First-principles data

Task: estimate the hybrid DFT (HSE06) result for the Bi_Sn defect in SnTe3 in P4/mmm, no. 123 (1 in 8).
Answer: average DOS within approximately ±0.4 eV of the Fermi level 0.393 states/eV per atom

Q: What does MS-PBEl give for the (110) surface of HfZr2C3 in I4/mmm (9.3 Å film) (remark: doubtful: it includes the strain energy of another functional's geometry)?
A: The E_surf is 1.64 J/m².

Task: estimate the DFT-PBEsol result for a (10-10) slab of Nb4V2C3 in P31m, no. 157 (9.1 Å film).
Answer: E_surf 3.28 J/m²

Task: estimate the hybrid DFT (HSE06) result for a (1 0 0) slab of BaCuCrAs2 in I-4m2, no. 119 (6.1 Å film) (remark: doubtful: the cells may differ in a second way, such as a distortion that only some of them made, so their differences needn't come from the stated change).
Answer: work function 3.36 eV

Task: estimate the DFT (r2SCAN) result for Au substituting for Pd in MgPtPd2 in P4/mmm (1 in 16).
Answer: unit-cell edge length a 3.964 Å, c 3.885 Å, avg. dopant–NN distance (12 neighbors) 2.803 Å and per-atom volume change ΔV/V_0 0.528 %

Q: What does hybrid DFT (HSE06) give for a (10-11) slab of VCu2 in P6/mmm, no. 191 (10.0 Å film)?
A: The average DOS within approximately ±0.2 eV of the Fermi level is 0.272 states/eV per atom.

Q: What does PBEsol+DMFT give for the Ge_Al defect (8-fold site) in MnIr2Al3 in P4/mmm, no. 123 (1 in 12)?
A: The largest long-lived d-shell local moment in the paramagnetic state is 2.540 μB and the largest equal-time local magnetic moment of any d shell is 2.929 μB.

Q: What does hybrid DFT (HSE06) give for the Au_Pd defect in SrCa2Pd2 in P4/mbm, no. 127 (1 in 12)?
A: The substitution energy E_sub is -0.09 eV.

Q: What does DFT (r2SCAN) give for MgScTiS4 in Imma, no. 74?
A: The average DOS within approximately ±0.4 eV of the Fermi level is 0.250 states/eV per atom, the spin polarization ratio near the Fermi energy is 93.97 % and the largest on-site spin moment is 0.841 μB.

Q: What does rVV10 give for a 2D sheet of CrPS3Te in C2/m, no. 12 (2 layers)?
A: The electron effective mass m* is 0.47 m_e.

Q: What does PET-OMat-S (machine-learned potential) give for the La_Sc⁰ defect in La2Sc2Ge2N in I4/mmm, no. 139 (35-atom cell, from the pure elements)?
A: The formation enthalpy is 1.75 eV.

Q: What does DFT (r2SCAN) give for ordered Zr0.5Ti1.5Mn in P4/mmm, no. 123?
A: The B_0 is 139 GPa.

Task: estimate the hybrid DFT (HSE06) result for a (1 1 0) slab of ordered Sr0.8Ca0.2Te in I4/mmm, no. 139 (6.6 Å film).
Answer: CBM depth below vacuum 2.31 eV

Task: estimate the hybrid DFT (HSE06) result for the O_i⁰ defect in Ca6TiO8 in Fm-3m, no. 225 (30-atom cell, from the pure elements) (remark: doubtful: it includes the strain energy of another functional's geometry).
Answer: formation enthalpy 0.81 eV

Q: What does HISS give for the V_Rh⁰ defect in SrMg2Rh2 in I4/mmm, no. 139 (25-atom cell)?
A: The average DOS within approximately ±0.4 eV of the Fermi level is 0.312 states/eV per atom.

Task: estimate the HSE12+SOC result for a thin (001)-oriented layer of AuAg4 (about 10 Å thick ({100} on the underlying cubic axes), with Cu for the outermost Ag).
Answer: average DOS within approximately ±0.2 eV of the Fermi level 0.207 states/eV per atom

Task: estimate the HSE06+D3(BJ) result for a 2D sheet of Hf3TiS3Se5 in Pm, no. 6 (2 layers).
Answer: calculated band gap 0.96 eV

Q: What does hybrid DFT (HSE06) give for the Pt_Se⁰ defect (site 1 of 4) in VPt3Se8 in P2/m, no. 10 (24-atom cell)?
A: The total spin moment m_s of the cell is 3.509 μB and the largest on-site spin moment is 1.960 μB.

Task: estimate the DFT (LDA) result for a neutral Br interstitial in AcBr2I in Cmcm (24-atom cell, from the pure elements) (remark: doubtful: it includes the strain energy of another functional's geometry).
Answer: formation enthalpy 0.72 eV

Task: estimate the hybrid DFT (HSE06) result for InGa2AlO6 in R-3, no. 148.
Answer: E_form -2.07 eV/atom

Task: estimate the r²SCAN+D3(BJ) result for a neutral Mo vacancy in WMo2S6 in Cm (36-atom cell, from the pure elements).
Answer: formation enthalpy 7.28 eV

Q: What does DFT-PBEsol give for ZnSnAsSb in Cc, no. 9?
A: The B_0 is 54 GPa.

Q: What does DFT-PBEsol give for the V_Fe⁰ defect (site 2 of 3) in Fe5Al2 in R-3m, no. 166 (28-atom cell)?
A: The average DOS within approximately ±0.4 eV of the Fermi level is 0.808 states/eV per atom, the spin polarization ratio near the Fermi energy is -23.29 %, the total spin moment m_s of the cell is 38.43 μB and the largest on-site spin moment is 2.419 μB.

Task: estimate the hybrid DFT (HSE06) result for a (1 0 0) slab of Ba2Sr3Pd in Immm, no. 71 (11.0 Å film).
Answer: work function 2.52 eV